{"compound": "Si4 Ti1 Zr1", "space_group": "Amm2", "method": "DFT (PBEsol)", "lattice constant a [Å]": 3.607, "lattice constant b [Å]": 3.593, "lattice constant c [Å]": 14.00, "density [g/cm³]": 4.601, "mean distance to the nearest neighbour [Å]": 2.527, "shortest distance from Si to its first shell of neighbours [Å]": 2.401}